CuAu-ordered Ga2PAs [P-4m2] was studied in GGA-PBE, where its volume equals 23 Å³/atom.
Cu2S [Pn-3m] was studied in GGA-PBEsol, where its electron effective mass equals 0.20 m_e.
A two-dimensional (2D) nanosheet of HfPbNP (both in-plane lattice constants changed by +3%) was studied in GGA-PBE, where its mean distance to the nearest neighbour equals 2.429 Å, its height between the outermost atoms equals 4.117 Å, its shortest distance from P to its first shell of neighbours equals 2.700 Å and its longest distance from P to its first shell of neighbours equals 2.859 Å.
Within MACE-MPA-0 (machine-learned potential), skutterudite NiSb3 (-1.5% equibiaxial strain in (110), other strain components zero) is found to have an energy relative to the unstrained cell of 6.321 meV/atom and a mean in-plane stress, positive in tension of -2.850 GPa.
TiN [P-6m2] (using the WN cell parameters) was studied in GGA-PBE, where its density of states within about 0.2 eV of the Fermi level equals 0.503 states/eV per atom, its mean Fermi velocity equals 2.860 10⁵ m/s, its spin polarisation near the Fermi level equals 31.81 % and its largest spin moment on one atom equals 0.473 μB.
Within PET-MAD-S 1.6 (machine-learned potential), ordered Sn0.3125Ge0.6875 [P3m1] (under 2 GPa) is found to have a volume of 26 Å³/atom.
Within r2SCAN+D3(BJ), GaB3N4 [C2/m] is found to have a hole mass (harmonic mean over directions) of 0.793 m_e.
AlB5N6 [P-62m] (+3% strain applied along the [1-100] axis) was studied in rev-vdW-DF2, where its energy relative to the unstrained cell equals 16.62 meV/atom and its uniaxial stress, positive in tension equals 18.32 GPa.
ordered In0.75Ga0.25Te [Pm] was studied in PET-MAD-S 1.6+D3(BJ) (machine-learned potential), where its lowest optical phonon at the zone centre (negative if imaginary) equals 35.29 cm⁻¹.
SrH4O3 [Pmc21] was studied in PBE+D3(BJ), where its longest distance from H to its first shell of neighbours equals 1.016 Å.
Within r²SCAN, a sheet of W3S4Se2 (+2.4% biaxial strain in its plane) (remark: doubtful) is found to have an ionization potential of 5.3 eV.
Within PET-OMAD-S (machine-learned potential), ordered Hf0.5Zr0.5O2 [Pc] ((100) biaxial strain, ε = -1.5%) is found to have a volume of 11 Å³/atom.